Simulation summary

Q: What does DFT (LDA) give for Br substituting for S in WMoSTe3 (space group P3m1) (under +2.4% of biaxial strain in the (0001) plane (on the ordered crystal's own axes), 1 in 4) (remark: doubtful)?
A: The total spin moment per cell is 0.001 μB and the maximum site-projected spin moment is 0.000 μB.

Task: estimate the DFT-PBEsol result for Sc substituting for Ti in Li5TiNAs2 (space group P4/mmm) (1 in 4).
Answer: electronic density of states near the Fermi level (within about 0.4 eV) 0.216 states/eV per atom

Q: What does PBE+D3(BJ) give for α-disodium disulfide (space group P6̄2m, No. 189)?
A: The calculated energy band gap is 0.8 eV.

Q: What does PET-OMat-S (machine-learned potential) give for orthorhombic Ta₃W₅ (space group Pmmm, No. 47)?
A: The heat of formation is -0.1 eV per atom.

Task: estimate the WC result for the (11-20) surface of TaAl (space group P-6m2) (4.4 Å film) (remark: doubtful: it includes the strain energy of another functional's geometry).
Answer: surface energy 2.1 J/m2

Q: What does PET-OMat-S (machine-learned potential) give for a (0 1 0)-oriented orthorhombic WPSb surface (space group Cmc2₁, No. 36) (slab thickness = 6.0 Å)?
A: The surface energy is 0.9 J/m2.

Task: estimate the DFT-PBE result for a (112̄0)-oriented trigonal SnGe₂SeTe₂ surface (space group P3m1, No. 156) (slab thickness = 8.4 Å).
Answer: ionization energy 4.5 eV

Q: What does HSE06@PBE give for a sheet of trigonal MoSeTe (space group P3̄m1, No. 164) (N = 4 layers)?
A: The ionization energy is 5.0 eV.